DFT results

compound; symmetry; case; functional; remark; near-Fermi-level density of states (DOS, window half-width ≈ 0.4 eV) [states/eV per atom]
purple plague (AuAl2); No. 225; Mg(Al), 3.12% Mg; PBEsol; doubtful; 0.344
V6AlSn; Pm-3; neutral Sn vacancy, 32-atom cell; r2SCAN+SOC; doubtful: the average over energy may be far from the value at the Fermi level itself, and can even change the other way; 1.432